Computed values

substitutional carbon (C_O) with additional hydrogen near the a-Al₂O₃/a-In₃GaZn₂O₈ heterointerface, z = 0.3 Å into amorphous Al₂O₃, with z = 0 at interface 1 by HISS (remark: one site in one model; one charge is only metastable; includes a wider rearrangement of the stack; its depth differs with its charge; the same calculation in HSE06 missed its lab check) => E_t − E_v (+3/+2), a-In₃GaZn₂O₈ 4.62 eV